Calculated properties

Q: What does r²SCAN give for K₂Fe₂Si₂O₇ [P-31m, trigonal]?
A: The net magnetization is 0.61 μ_B/atom.

Task: estimate the PBEsol+DMFT result for PrNiSi [P4/nmm, tetragonal].
Answer: maximum dynamically screened moment of a d shell in the paramagnetic state 0.072 Bohr magnetons, maximum equal-time d-shell moment 1.000 Bohr magnetons and quasiparticle mass enhancement factor m*/m_b 1.135